Calculated properties

Q: What does r2SCAN+rVV10 give for Pb3C12ClF5 (#1)?
A: The G is 50 GPa and the Young's modulus of elasticity is 125 GPa.

Q: What does r2SCAN give for Ca4Al2Si2O11 (#5)?
A: The G is 89 GPa and the Young's modulus of elasticity is 223 GPa.

Q: What does r2SCAN give for NiAuSnBi (#11)?
A: The G is 32 GPa and the Young's modulus of elasticity is 87 GPa.

Task: estimate the r2SCAN result for CoO(OH) (#31).
Answer: G 152 GPa and Young's modulus of elasticity 372 GPa

Q: What does r2SCAN+rVV10 give for AuInP2 (#20)?
A: The G is 17 GPa and the Young's modulus of elasticity is 47 GPa.

Q: What does r2SCAN+rVV10 give for Ba4Mo9S22 (Cm)?
A: The G is 21 GPa and the Young's modulus of elasticity is 56 GPa.

Q: What does r2SCAN give for K3Os2O7 (#139)?
A: The G is 55 GPa and the Young's modulus of elasticity is 142 GPa.

Q: What does r2SCAN give for Li2CaGeO4 (#121)?
A: The G is 51.2 GPa and the Young's modulus of elasticity is 130 GPa.

Task: estimate the r2SCAN result for cryolite-type Na3AlH6.
Answer: G 22 GPa and Young's modulus of elasticity 54 GPa

Q: What does r2SCAN give for rock-salt LiBr (#225) (treated as non-magnetic)?
A: The G is 19 GPa and the Young's modulus of elasticity is 45 GPa.
In the lab, LiBr (NaCl structure, Fm-3m) shows a Young's modulus of 37.67 GPa (polycrystal, 298 K, Voigt-Reuss-Hill average of single-crystal constants, from single-crystal elastic constants). In the lab, LiBr (rock salt, Fm-3m) shows a shear modulus of 15.06 GPa (295 K, Hill average of single-crystal elastic constants, ultrasonic pulse).

Task: estimate the r2SCAN result for Th2Al (#140).
Answer: G 28 GPa and Young's modulus of elasticity 75 GPa

Task: estimate the r2SCAN result for V3AlN (#221).
Answer: G 75 GPa and Young's modulus of elasticity 195 GPa

Task: estimate the r2SCAN+U result for CeCu3Os4O12 (#204).
Answer: G 77 GPa and Young's modulus of elasticity 208 GPa

Q: What does r2SCAN give for NdYOs3Si3 (#129) (treated as non-magnetic)?
A: The G is 76.2 GPa and the Young's modulus of elasticity is 191 GPa.

Task: estimate the r2SCAN result for EuIr3P (I4mm).
Answer: G 78 GPa and Young's modulus of elasticity 208 GPa

Task: estimate the r2SCAN+rVV10 result for Na2GeS3 (#36).
Answer: G 11 GPa and Young's modulus of elasticity 29 GPa